DFT results

Compound  Space group  Case  Method  Remark  Highest Γ-point phonon frequency [cm⁻¹]
Tl2YbCl4  #139  on the lattice of Cs2YbCl4  r2SCAN  without LO-TO splitting  243
RuIn3  #136  +2.4% shear strain between [001] and [110]  PET-MAD-S 1.6 (machine-learned potential)  without LO-TO splitting  244
Mg2Hg4STe5  #156  -  PBEsol  without LO-TO splitting  352
Mg2YCo2  #139  -  PET-OMat-S (machine-learned potential)  without LO-TO splitting  333
In4TeSe2S  Cm  -  r2SCAN+D3(BJ)  without LO-TO splitting  270
MgZn7S4Se4  #156  -  r2SCAN  without LO-TO splitting  391
TiAuZnAl  F-43m  -  HSE03+SOC  without LO-TO splitting  231
HfTa3Cr8  #115  -  PBEsol  without LO-TO splitting  412
Mg2C3  C2/m  +3% biaxial strain in the (100) plane, other dimensions held  LDA  without LO-TO splitting  1708
CsScGeBr6  P312  +4.5% shear strain between [11-20] and [0001]  r2SCAN+D3(BJ)  without LO-TO splitting  257
Cd2SnO4  Pbam  +3.6% shear strain between [001] and [010]  PBEsol+D3  without LO-TO splitting  588
WMo3  Immm  on the lattice of TiMo3  r2SCAN  without LO-TO splitting  271
Ba3As2P4N8O6  P-1  -1.2% uniaxial strain along [001]  PBEsol  without LO-TO splitting  1151
CaNi2PdZn2  #164  -  HSE06  without LO-TO splitting  233
Hf2SnSSe5  P3m1  +2.4% uniaxial strain along [11-20], other dimensions held  rVV10  without LO-TO splitting  273
BiSbSTeSe  #8  -  rVV10  without LO-TO splitting  216